Mn2IrPtAlSi (P2_1/m) by LDA, by the generalised Bloch theorem => generalized Bloch theorem (GBT) stabilization energy of a spin spiral with respect to the lowest-energy collinear configuration 0.0 meV per magnetic atom
rock-salt CrN (Fm-3m) by LDA+U, by the generalised Bloch theorem => generalized Bloch theorem (GBT) stabilization energy of a spin spiral with respect to the lowest-energy collinear configuration 0.0 meV per magnetic atom
perovskite TbMnO3 by LDA+U, by the generalised Bloch theorem => generalized Bloch theorem (GBT) stabilization energy of a spin spiral with respect to the lowest-energy collinear configuration 0.0 meV per magnetic atom
FeF3 (P2_1/m) by LDA+U, by the generalised Bloch theorem => generalized Bloch theorem (GBT) stabilization energy of a spin spiral with respect to the lowest-energy collinear configuration 3.5 meV per magnetic atom, real-space period of the spiral magnetic order using the generalised Bloch theorem 20 Å
In2RuSbO8 (P2/c) by LDA+U, by the generalised Bloch theorem => generalized Bloch theorem (GBT) stabilization energy of a spin spiral with respect to the lowest-energy collinear configuration 1.3 meV per magnetic atom, real-space period of the spiral magnetic order using the generalised Bloch theorem 11 Å
ScTiOsO6 (P312) by LDA, by the generalised Bloch theorem => generalized Bloch theorem (GBT) stabilization energy of a spin spiral with respect to the lowest-energy collinear configuration 6.7 meV per magnetic atom, real-space period of the spiral magnetic order using the generalised Bloch theorem 6 Å
Mo8O21 (R-3m) by LDA+U, by the generalised Bloch theorem => generalized Bloch theorem (GBT) stabilization energy of a spin spiral with respect to the lowest-energy collinear configuration 14.8 meV per magnetic atom, real-space period of the spiral magnetic order using the generalised Bloch theorem 17 Å
FeZnGa (P-3m1) by LDA, by the generalised Bloch theorem => generalized Bloch theorem (GBT) stabilization energy of a spin spiral with respect to the lowest-energy collinear configuration 0.0 meV per magnetic atom
NiFe2O4 (I2_12_12_1) by LDA+U, by the generalised Bloch theorem => generalized Bloch theorem (GBT) stabilization energy of a spin spiral with respect to the lowest-energy collinear configuration 8.7 meV per magnetic atom
Fe4Ga2O9 (C2/m) by LDA+U, by the generalised Bloch theorem => generalized Bloch theorem (GBT) stabilization energy of a spin spiral with respect to the lowest-energy collinear configuration 8.9 meV per magnetic atom
Sr4Ru2WO12 (R-3) by LDA+U, by the generalised Bloch theorem => generalized Bloch theorem (GBT) stabilization energy of a spin spiral with respect to the lowest-energy collinear configuration 2.3 meV per magnetic atom, real-space period of the spiral magnetic order using the generalised Bloch theorem 16 Å